Simulation summary

crystal  symmetry  system  functional  result
SrIrIn6 (011)  Pmma, orthorhombic  top layer In, then In and SrIn2  r2SCAN  surface energy 0.77 J/m²
Zr6O2N  Pnnm, orthorhombic  -  r2SCAN  volume 16.0 Å³ per atom